DFT results

When the electron-induced heterolytic cleavage BClBr₂ → BClBr⁺ + Br⁻ in the gas phase is calculated with CCSD(T)//ωB97X-D3(BJ) (remark: not checked against measurements), the thermodynamic threshold (T = 0 K) is 8.17 eV.
When Nb(CH3NCH2)(N(CH3)2)4 adsorbed on Si-terminated NbSi2(10-12) is calculated with rev-vdW-DF2, the q_Bader(ads) is -0.86 e, the adsorption-induced work function shift Δφ for a surface area of 2.05 nm² per adsorbate is -1.45 eV and the highest harmonic vibrational frequency of the adsorbate is 3075 1/cm.
When the point defect S_{O} in monoclinic ZrO₂ (at the O site with 3 Zr neighbors (average distance 2.09 Å), spin moment 0 μB in the +4 charge state and 1 μB in the +3 charge state) is calculated with r2SCAN (remark: it has rearranged away from the named sites; one charge is never the lowest (negative U); such values missed their lab check), the ΔE_rel at q = +4, initial geometry q = +3 is 2.12 eV and the ΔE_rel at q = +3, initial geometry q = +4 is 1.74 eV.
We ran transition-state theory on ωB97M-V//r2SCAN+rVV10 on tricarbonyl(trimethylenemethane)ruthenium adsorbed on Si₀.₅Ge₀.₅(100)-(2×1) slab with one H adsorbed on each atom of the surface dimers (1.22 nm² of surface per supercell) (remark: not checked against measurements; one random arrangement of the alloy) and found that its log10 of the molecular desorption rate constant in s⁻¹ at 150 °C is 11.9 and its log10 of the molecular desorption rate constant in s⁻¹ at 250 °C is 12.9.
When the V_{O}-Hᵢ associate in rhombohedral perovskite LaAlO₃ (charge +1, C2 symmetry, local vibrational mode: the 3rd highest of 3) is calculated with PBEsol at r2SCAN's lattice (remark: the H fills the vacancy), the ω_harm (80-site cell, 1 k-point) is 889 1/cm.
We ran a mean-field microkinetic model on rev-vdW-DF2 (worse than guessing on published processes) on an AB-type thermal ALD process for Mo on Mo(321) (A = Mo((CH₃)₃CN)2(N(CH₃)₂)2, B = O₂) (doses: 10 Pa for 2 s then 100 Pa for 10 s, with 5 s purges) (remark: this model missed its lab check; every site acts as a step edge in the model; the model has no sink for the precursor's carbon, so any that stays limits growth; saturation is unsure, as dense layers rebuild the surface; self-limited growth) and found that its net Mo atom uptake per ALD cycle at 400 °C is 0.85 atoms/nm².
When a C atom (in C5H5Mg; bonded to H, 2 C and Mg; one of 5 alike) of reacted MgCp2 (split into C5H5Mg (on O) and C5H5 (on Si)) on amorphous SiO₂ after drying, with 1.4 free OH/nm² and exposed, strained Si centers (θ = 0.69 nm⁻²) is calculated with r2SCAN on r2SCAN+rVV10 geometries (remark: one small patch, and a learned potential made the glass; the surface is metastable, as it has a lower form; other products may be lower), the ground-state QTAIM charge of C is -0.24 e, the net Bader charge of the core-ionized carbon atom, core-hole charge included is -1.28 e and the screening electrons gained by the adsorbate with the core hole (Bader count, which overstates charge transfer) is 0.07.
We ran DD-r2SCAN + one-dimensional multiphonon theory with HSE06 coupling on Au on Ga's site in wurtzite GaN (P63mc) (net spin 3 μB at charge +1 and 2 μB at charge 0) (remark: such values missed their lab check badly, and real capture can be far faster) and found that its hole capture cross-section σp at room temperature via direct multiphonon emission, defect charge q = 0 before capture is 1.5e-16 cm².
We ran harmonic transition-state theory on r2SCAN+rVV10//rev-vdW-DF2 on CH₂C(C)C(CHC)CHCHCC* dissociation into CCHCCHCHCC* and CH₂CC* on Ru(101̄1) (remark: the same calculation in rev-vdW-DF2 missed its lab check on barriers) and found that its 200 °C forward rate constant, log10(k/s⁻¹) is 5.4, its 300 °C forward rate constant, log10(k/s⁻¹) is 6.6, its 400 °C forward rate constant, log10(k/s⁻¹) is 7.5 and its log10 of the reverse rate coefficient in s⁻¹ per surface site at 300 °C, for unit coverages of the reacting species is 0.7.
When the gas-phase reaction Ga(NEtMe)3 → GaH(NEtMe)2 + MeN=CHMe is calculated with r2SCAN-D4//PBE0-D3(BJ) (remark: not checked against measurements), the ΔH(298 K) of reaction is 85.3 kJ mol⁻¹.
When Hf(NO3)4 adsorbed on a-MoO₃ with 4.1 OH/nm² (Mo native oxide model) (1.46 nm² periodic slab, gas held at 10 Pa) is calculated with transition-state theory on ωB97M-V//r2SCAN+rVV10 (remark: not checked against measurements; one patch of a glass that a learned potential made), the log₁₀ of the equilibrium fractional surface coverage of the undissociated molecule at 250 °C, reactions excluded is -6.0.
When CH₃C(CH₂)CH₃ ligand detachment from Sc(CH₃C(CH₂)CH₃)I2* to give ScI₂* and CH₃C(CH₂)CH₃* on the Al/Sc termination of Al₃Sc(111) is calculated with harmonic transition-state theory on optB88-vdW//rev-vdW-DF2 (remark: the same calculation in rev-vdW-DF2 missed its lab check on barriers), the 200 °C forward rate constant, log10(k/s⁻¹) is 3.8, the 300 °C forward rate constant, log10(k/s⁻¹) is 5.2, the 400 °C forward rate constant, log10(k/s⁻¹) is 6.1 and the log10 of the reverse rate coefficient in s⁻¹ per surface site at 300 °C, for unit coverages of the reacting species is 8.7.
When gaseous Zr(OiPr)4 (name: tetraisopropoxozirconium) is calculated with ωB97M-V without VV10//ωB97X-D3(BJ) (remark: not checked against measurements), the electronic contribution to the mean static polarizability is 31.4 Å^3.
When the C54 TiSi₂(001)-on-C54 TiSi₂(001) contact with 28.8 × 10¹⁴ atoms cm⁻² of interfacial oxygen (close-packed rows parallel across the stack, lowermost layer listed first, axes a, b, c in order of increasing length) is calculated with LDA + Landauer transport (remark: the same calculation in r2SCAN missed its lab check on sharp joins of pure metals; an idealized interface; tunneling, so only an order of magnitude; its magnetic state is unsure; a lower structure may exist), the spin-up channel area-specific resistance is 1390 fΩ m² and the spin-down resistance-area product is 1390 fΩ m².
We ran HSE06 on the point defect As_{Hf} in ordered Hf₀.₅Zr₀.₅O₂ (P1̄) (ordered alloy, chemical potentials referenced to the elemental phases) (remark: a hybrid suits this metal reservoir poorly; not checked against measurements) and found that its defect formation energy with EF halfway between the VBM and CBM is 8.24 eV, its q minimizing the formation energy E_f(q) at EF = Eg/2 above the VBM is -1 e, its defect formation energy ΔHD,q (q = +1, EF = EV) is 6.25 eV and its defect formation energy ΔHD,q (q = -1, EF = EV) is 10.97 eV.
When the gas-phase reaction Al(N(CH3)2)2(Me-amd) → Al(CH3NC(CH2)NCH3)(N(CH3)2) + HN(CH3)2 (Me-amd: N,N'-dimethylacetamidinate) is calculated with PBE0-D3(BJ) (remark: the same calculation in ωB97M-V missed its lab check on main-group barriers; the saddle lies below the separated products), the activation enthalpy at 298 K (one step) is 160.3 kJ mol⁻¹ and the activation entropy at 298 K and 1 bar (one step) is -48 J/(mol K).
When a single Si-for-N substitution at an inner site of unsupported monolayer MoSi₂N₄ is calculated with HSE06, the stable defect charge q (EF = midgap) is -1 e, the highest accessible stable charge state q is 0.00 e and the lowest accessible stable charge state q is -1 e.
We ran RPBE//rev-vdW-DF2 on the reaction Ta(N(CH3)2)2(NH)* → Ta(N(CH3)2)2N* + H* on N-terminated ε-TaN(10-11) and found that its barrier height from the adsorbed reactant to the transition state is 0.91 eV.
We ran HSE06 on the point defect Ta_{Ge} in ordered Ge₀.₂₅Si₀.₇₅ (P4̄m2) (ordered alloy) (remark: spin-orbit coupling matters here, and is left out; less sure for a partly filled d or f shell; this method missed its lab check) and found that its (+1/0) thermodynamic transition level above the valence band edge is 0.22 eV, its donor ionization energy (+1/0) is 0.71 eV, its acceptor ionization energy (0/-1) is 0.66 eV and its (0/-1) thermodynamic transition level below the conduction band edge is 0.27 eV.
When the intermediate in the aqueous cleavage of the Si-O bond of SiF3-OSO2OH (a cluster model of SiO2 in sulfuric acid) by HF with H3O⁺ (3 further explicit waters, etchant at 1 mol/L, its parts already together, associative path; at this point: adduct) is calculated with ωB97M-V/SMD//B3LYP-D4, the Si(central)–O(leaving) Wiberg index is 0.61, the IAO charge on the central Si atom is 2.06 e and the IAO charge on the leaving O is -0.94 e.
We ran PBE0-D3(BJ)/SMD//B3LYP-D4 with no outer waters on the complexation equilibrium [Cu(H₂O)₆]²⁺ + H₂P₂O₇²⁻ ⇌ [Cu(H₂P₂O₇)(H₂O)₅] + H₂O in water (ligand, in any protonation state: pyrophosphate) (remark: the same calculation in ωB97M-V/SMD missed its lab check; the method's mean absolute error on like measurements is 8.8 log units) and found that its log K for binding at 25 °C is 13.4.
We ran ωB97M-V//PBE0-D3(BJ) on the gas-phase reaction CH3C(CH2)CCH → CH2CCCH + CH3 and found that its enthalpy change for the reaction at 298 K is 383.8 kJ mol⁻¹.
When the reaction ScCl* + F* + HCl(g) → ScCl2* + HF(g) at a top Sc atom (originally bonded to 5 F) on fivefold site of ScF₃(100) (periodic surface cell, 1.62 nm² in area) is calculated with r2SCAN+rVV10 (remark: not checked against measurements; a state may be metastable), the ligand uptake energy (negative = exothermic) is 0.31 eV.
When an O atom (bonded to 3 Ga; 2.62 Å from the defect) at an O vacancy holding two H (charge 0; as two H on metals; the missing O was bonded to 3 Ga; nearest metals Ga at 2.0 Å, Ga at 2.0 Å, Ga at 2.5 Å, Ga at 3.2 Å and Ga at 3.6 Å) in non-crystalline In-Ga oxide of metal composition In:Ga = 1:5 is calculated with r2SCAN (remark: not checked against measurements; a learned potential made the glass; with the core hole its sign may differ), the O 1s binding energy shift in the initial-state approximation, relative to the O mean in the pristine film is -0.90 eV and the O 1s binding energy shift without final-state effects, relative to the same atom in the absence of the defect is -0.19 eV.
We ran PBEsol on LaTe₃ (Cmcm) (r2SCAN-relaxed structure, a < c < b) (remark: without dispersion, so weakly bound layers or chains may lie too far apart) and found that its (ρ₀λ)_a, constant mean free path is 14.6 ×10⁻¹⁶ Ω m², its ρλ along the b axis at constant λ is 3280 ×10⁻¹⁶ Ω m², its (ρ₀λ)_c, constant mean free path is 14.6 ×10⁻¹⁶ Ω m² and its ρ·λ (constant-MFP model, with ρ taken as 3/Tr σ) is 21.9 ×10⁻¹⁶ Ω m².
We ran CCSD(T)//ωB97X-D3(BJ) on the gas-phase ion-pair formation e⁻ + aniline → C6H6N⁺ (SMILES [NH]c1ccccc1) + H⁻ + e⁻ (remark: not checked against measurements) and found that its thermodynamic threshold (T = 0 K) is 11.12 eV.
We ran rev-vdW-DF2 on the loss of Cl from Al(N(CH₃)₂)3Cl* to form Al(N(CH₃)₂)3* + Cl* on the IrAl(110) facet with a mixed aluminum–iridium top layer and found that its stretched Al-Cl bond length in the TS geometry (bond breaking) is 2.73 angstrom, its abs(ν_imag) at the TS, rigid slab is 35 1/cm, its transition-state net Bader charge of the adsorbate is -0.27 e and its zero-point energy contribution to the forward activation barrier is -0.06 eV.
We ran LAK on r2SCAN geometries on an In atom (bonded to 6 O at 2.15 to 2.26 Å) in non-crystalline In-Zn oxide of metal composition In:Zn = 1:3 (pristine structure from quench run 3) (remark: such values missed their lab check, which had only other elements; a learned potential made the glass) and found that its quadrupole coupling constant C_Q of ¹¹⁵In is 120 MHz.
We ran HSE06 on the point defect Co_{Si} in diamond cubic Si (Fd3̄m) (spin-1/2 defect with charge 0 in a roughly C_3v configuration) (remark: not fully relaxed; may be spin-contaminated) and found that its total spin population on the Co atoms is 1.81 electrons and its total spin population on the Si atoms is -0.81 electrons.
We ran HSE06 on a Ga vacancy near the interface of Al2O3 on GaN(0001) (GaN (0001) Ga-face against Al₂O₃, interface 1, 6.1 Å into GaN, site bonded to 4 N) (remark: one site in one model; this method missed its lab check) and found that its isotropic 14N hyperfine splitting constant of the atom bearing the most spin density, in the -1 charge state is 19.4 MHz.
When the aqueous conversion of [TiO(C2H4NO2)(OH)2(H2O)]⁻ (distorted octahedral, singlet, ligand bound by 1 amine N and 1 carboxyl O) to [Ti(C2H4NO2)(OH)4]⁻ (octahedral, singlet, ligand bound by 1 amine N and 1 carboxyl O) (balanced by liquid water; ligand, in any protonation state: glycinate) is calculated with r2SCAN-D4/SMD//B3LYP-D4 with no outer waters (remark: not checked against measurements), the standard Gibbs energy change at 25 °C is -4.5 kJ mol⁻¹.
When the gas-phase dissociative ionization e⁻ + GaMe(SiMe3) → GaMe + SiMe3⁺ + 2 e⁻ is calculated with r2SCAN-D4//ωB97X-D3(BJ) (remark: not checked against measurements), the thermodynamic threshold (T = 0 K) is 7.59 eV.